[LAK on r²SCAN geometries] amorphous InGaZnO4 of low density (5.53 g/cm³), O atom (bonded to 1 Ga and 2 Zn; 3.20 Å from the defect) at an O vacancy holding two H (charge +2; as one H on metal and a hydroxyl; the missing O was bonded to 1 Ga and 2 Zn; nearest metals Ga at 2.1 Å, Zn at 2.2 Å, Zn at 2.5 Å, Zn at 3.3 Å and Ga at 3.9 Å) (remark: such values missed their lab check; a learned potential made the glass): nuclear quadrupole coupling constant C_Q of ¹⁷O = 4.90 MHz